Computed values

compound & space group & system & theory & result \\
\hline
rhombohedral Ag-In-Al compound Ag₆InAl & #148 & (11-20) surface plane, film thickness 3.8 Å & DFT-HSE06 & density of states within about 0.2 eV of the Fermi level 0.379 states/eV per atom \\
tetragonal Zr-Ru-Fe compound Zr₅RuFe₄ & #123 & (110) surface plane, film thickness 8.9 Å & DFT-PBEsol & work function 4.20 eV \\
orthorhombic Al₂PAs & #29 & (100) surface plane, film thickness 13.6 Å & DFT-r2SCAN & surface energy 0.71 J/m2 \\
Sr2LaInTe4 & P2/m & I substituting for Te (next to 2 In, 1 La and 3 Sr), 1 in 16 & DFT-PBEsol & calculated gap between filled and empty levels 0.000 eV; calculated widest gap near the Fermi level 0.297 eV \\
trigonal Y₃PS₂ & #164 & - & DFT-PBEsol & lowest optical phonon at the zone centre (negative if imaginary) 115.0 cm⁻¹ \\
Hf4N & Cmmm & - & optB86b-vdW & density of states within about 0.4 eV of the Fermi level 0.637 states/eV per atom \\
hexagonal strontium nickel copper silicide (SrNiCuSi) & #187 & (11-20) surface plane, film thickness 8.1 Å & HISS & work function 3.43 eV \\
monoclinic In₅GaP₄Sb₂ & #8 & neutral In-site vacancy (site 1 of 5), 36-atom cell, μi = μi(pure element) & DFT-r2SCAN & defect formation energy 2.18 eV \\
orthorhombic Ca-Mg-Ga compound Ca₅MgGa₂ & #69 & neutral Ga-site vacancy, 32-atom simulation cell & MS-B86bl & density of states within about 0.4 eV of the Fermi level 0.847 states/eV per atom \\
tetragonal W-Cr compound WCr₄ & #87 & (110) surface plane, film thickness 13.7 Å & DFT-HSE06 & density of states within about 0.2 eV of the Fermi level 0.442 states/eV per atom \\
tetragonal Ba-Ga compound BaGa₄ & #139 & (100) surface plane, film thickness 11.3 Å & DFT-r2SCAN & work function 3.54 eV \\
tetragonal Sc-Pd-Cu compound Sc₂PdCu & #123 & - & DFT-PBEsol & density of states within about 0.2 eV of the Fermi level 0.705 states/eV per atom; mean Fermi velocity 4.902 10⁵ m/s \\
hexagonal Y-Cu-In compound YCuIn & #189 & (10-10) surface plane, film thickness 6.4 Å & SG4 & calculated band gap 0.00 eV \\
orthorhombic ruthenium silicide (Ru₂Si) & #62 & substitutional Pb on the Ru site (site 1 of 2), 12.5% Pb substitution & DFT-r2SCAN & lattice constant a 5.504 Å; lattice constant b 3.873 Å; lattice constant c 8.098 Å; mean distance from the doped site to its 13 nearest neighbours 2.968 Å; change in volume per atom 10.07 % \\
monoclinic CsTiTeSe & #9 & - & DFT-PBEsol & volume 37.1 Å³/atom \\
monoclinic Rh₂As₂TeSe & #4 & - & AM05 & mean electron mass 0.39 m_e \\